Calculated properties

orthorhombic ordered Mg₁.₅Cd₀.₅NI (space group Cmm2), +2.4% [010] uniaxial strain by DFT-PBEsol → a-axis length 7.459 Å, cell parameter along the b axis 7.799 Å, lattice constant c 6.128 Å, mass per unit volume 4.352 g/cm^3, ⟨d_NN⟩ 2.275 Å, minimum first-shell coordination distance d_min of Mg 2.052 Å
monoclinic ordered MoS₁.₅Se₀.₅ (space group P2₁/m), +1.5% [010] uniaxial strain by PBE+D3(BJ) → a-axis length 5.483 Å, cell parameter along the b axis 3.227 Å, lattice constant c 12.26 Å, mass per unit volume 5.621 g/cm^3, ⟨d_NN⟩ 2.416 Å, minimum first-shell coordination distance d_min of Se 2.517 Å
orthorhombic hafnium silicate (space group Cmmm) by DFT-PBEsol → a-axis length 6.329 Å, cell parameter along the b axis 6.501 Å, lattice constant c 2.945 Å, mass per unit volume 7.414 g/cm^3, ⟨d_NN⟩ 1.848 Å, minimum first-shell coordination distance d_min of Si 1.768 Å [measured: HfSiO4 (tetragonal, I41/amd): density 7 g/cm³ (298 K)]
orthorhombic AuIn₄ (space group Ccce), biaxial ε_∥ = +2%, (010) plane by DFT-r2SCAN → a-axis length 6.559 Å, cell parameter along the b axis 11.77 Å, lattice constant c 6.556 Å, mass per unit volume 8.611 g/cm^3, ⟨d_NN⟩ 2.876 Å, minimum first-shell coordination distance d_min of Au 2.876 Å
trigonal In₆N₂As₃Sb (space group P3m1) by DFT (LDA) → a-axis length 4.025 Å, lattice constant c 20.37 Å, mass per unit volume 6.179 g/cm^3, ⟨d_NN⟩ 2.394 Å, minimum first-shell coordination distance d_min of In 2.124 Å, longest In bond length in the first coordination shell 2.623 Å
B3 aluminum arsenide by DFT-PBEsol → a-axis length 5.680 Å, mass per unit volume 3.694 g/cm^3, ⟨d_NN⟩ 2.459 Å, minimum Al–neighbor distance d_min 2.459 Å [measured: a = 5.66 Å (zincblende, 291 K), density 3.76 g/cm³ (cubic, 300 K)]
Ti2Pt3Se10 (space group P-3m1), +2.4% biaxial strain in the (0001) plane by PBE+D3(BJ) → a-axis length 3.764 Å, lattice constant c 25.70 Å, mass per unit volume 7.745 g/cm^3, ⟨d_NN⟩ 2.554 Å, minimum first-shell coordination distance d_min of Se 2.519 Å, longest Se bond length in the first coordination shell 2.616 Å
Mo4Te3 (space group R-3m), +1.6% biaxial strain in the (0001) plane by DFT-PBE → a-axis length 3.360 Å, lattice constant c 44.20 Å, mass per unit volume 8.836 g/cm^3, ⟨d_NN⟩ 2.673 Å, minimum first-shell coordination distance d_min of Te 2.717 Å, longest Te bond length in the first coordination shell 3.360 Å